First-principles data

| formula | space group | theory | result |
|---|---|---|---|
| Na2PO2N | Cmc21 | r2SCAN | principal EFG component Vzz at the Na site 0.54 ×10²¹ V/m²; EFG asymmetry (Na) 0.31; absolute value of eQV_zz/h at the sodium nucleus 1.35 MHz; maximum sodium nuclear quadrupole resonance (NQR) frequency 0.688 MHz; principal EFG component Vzz at the P site -0.61 ×10²¹ V/m²; EFG asymmetry (P) 0.97 |
| pabstite (BaSnSi3O9) | - | r2SCAN | average QTAIM atomic volume of Ba 26.4 Å³; average QTAIM atomic volume of Sn 9.4 Å³; average QTAIM atomic volume of Si 2.8 Å³; average QTAIM atomic volume of O 16.4 Å³ |
| Ca2CuIrO6 | P-1 | r2SCAN | shear modulus of elasticity 46.0 GPa; modulus of elasticity in tension 123 GPa; Poisson ratio 0.33; theoretical density 6.17 g/cm³; B 109 GPa; elastic anisotropy (universal index) 2.0 |
| Mo2O5 (molybdenum pentoxide) | I-4 | r2SCAN+U | shear modulus of elasticity 55.6 GPa; modulus of elasticity in tension 148 GPa; Poisson ratio 0.33; theoretical density 4.78 g/cm³; B 144 GPa; elastic anisotropy (universal index) 0.88 |